Simulation summary

trigonal NaSc2PS2 [#164] by G₀W₀@r2SCAN, with spin-orbit coupling where it matters, averaged at 300 K, over all directions → average electron effective mass (G0W0) 0.48 m₀
cubic ZnNb4S8 [#216], start: r²SCAN, carriers: electrons by G₀W₀@r2SCAN, with spin-orbit coupling where it matters, averaged at 300 K, over all directions → average electron effective mass (G0W0) 1.23 m₀
CaV2O6 [Pmn21], start: r²SCAN, carriers: electrons by G₀W₀@r2SCAN, with spin-orbit coupling where it matters, averaged at 300 K, over all directions → average electron effective mass (G0W0) 1.26 m₀
cubic Ba2PbTiO6 [#225], start: r²SCAN, carriers: electrons by G₀W₀@r2SCAN, with spin-orbit coupling where it matters, averaged at 300 K, over all directions → average electron effective mass (G0W0) 0.39 m₀
orthorhombic Pd2S3 [#59] by G₀W₀@r2SCAN, with spin-orbit coupling where it matters, averaged at 300 K, over all directions → average electron effective mass (G0W0) 1.33 m₀
tetragonal ZnGa2SnAs4 [#82], start: r²SCAN, carriers: electrons by G₀W₀@r2SCAN, with spin-orbit coupling where it matters, averaged at 300 K, over all directions → average electron effective mass (G0W0) 0.05 m₀
2H-tungsten ditelluride by G₀W₀@r2SCAN, with spin-orbit coupling where it matters, averaged at 300 K, over all directions → average electron effective mass (G0W0) 0.48 m₀
rhombohedral TlBa2NbO6 [#166] by G₀W₀@r2SCAN, with spin-orbit coupling where it matters, averaged at 300 K, over all directions → average electron effective mass (G0W0) 0.55 m₀
ZnInGaGeAs4 [I-4] by G₀W₀@r2SCAN, with spin-orbit coupling where it matters, averaged at 300 K, over all directions → average electron effective mass (G0W0) 0.05 m₀
triclinic ZnGa4Sb4Te [#1], start: r²SCAN, carriers: electrons by G₀W₀@r2SCAN, with spin-orbit coupling where it matters, averaged at 300 K, over all directions → average electron effective mass (G0W0) 0.06 m₀
triclinic Nb2Se9 [#2] by G₀W₀@r2SCAN, with spin-orbit coupling where it matters, averaged at 300 K, over all directions → average electron effective mass (G0W0) 1.31 m₀
ZrOS [P213] by G₀W₀@r2SCAN, with spin-orbit coupling where it matters, averaged at 300 K, over all directions → average electron effective mass (G0W0) 1.18 m₀
triclinic YPSe4 [#2] by G₀W₀@r2SCAN, with spin-orbit coupling where it matters, averaged at 300 K, over all directions → average electron effective mass (G0W0) 0.80 m₀
Ni2Zr3S6 [P31m], start: r²SCAN, carriers: electrons by G₀W₀@r2SCAN, with spin-orbit coupling where it matters, averaged at 300 K, over all directions → average electron effective mass (G0W0) 0.94 m₀
hexagonal KBC5 [#187] by G₀W₀@r2SCAN, with spin-orbit coupling where it matters, averaged at 300 K, over all directions → average electron effective mass (G0W0) 0.25 m₀
cubic HfNiGe [#216] by G₀W₀@r2SCAN, with spin-orbit coupling where it matters, averaged at 300 K, over all directions → average electron effective mass (G0W0) 0.93 m₀
tetragonal TlYTe4 [#125], start: r²SCAN, carriers: electrons by G₀W₀@r2SCAN, with spin-orbit coupling where it matters, averaged at 300 K, over all directions → average electron effective mass (G0W0) 0.33 m₀
PtSiS [P213] by G₀W₀@r2SCAN, with spin-orbit coupling where it matters, averaged at 300 K, over all directions → average electron effective mass (G0W0) 1.42 m₀
tetragonal BeSi5C4N2 [#115], start: r²SCAN, carriers: electrons by G₀W₀@r2SCAN, with spin-orbit coupling where it matters, averaged at 300 K, over all directions → average electron effective mass (G0W0) 0.32 m₀
rhombohedral ZrSnSe3 [#148], start: r²SCAN, carriers: electrons by G₀W₀@r2SCAN, with spin-orbit coupling where it matters, averaged at 300 K, over all directions → average electron effective mass (G0W0) 0.64 m₀
cubic magnesium scandium sulfide [#227] by G₀W₀@r2SCAN, with spin-orbit coupling where it matters, averaged at 300 K, over all directions → average electron effective mass (G0W0) 0.57 m₀
hexagonal KNbSe2 [#194] by G₀W₀@r2SCAN, with spin-orbit coupling where it matters, averaged at 300 K, over all directions → average electron effective mass (G0W0) 0.68 m₀
inverse spinel magnesium orthostannate [#74], start: r²SCAN, carriers: electrons by G₀W₀@r2SCAN, with spin-orbit coupling where it matters, averaged at 300 K, over all directions → average electron effective mass (G0W0) 0.33 m₀
TlTa3O8F2 [Cmmm], start: r²SCAN, carriers: electrons by G₀W₀@r2SCAN, with spin-orbit coupling where it matters, averaged at 300 K → average electron effective mass (G0W0) 0.25 m₀
HfGeSe3 [Pnma] by G₀W₀@r2SCAN, with spin-orbit coupling where it matters, averaged at 300 K, over all directions → average electron effective mass (G0W0) 0.54 m₀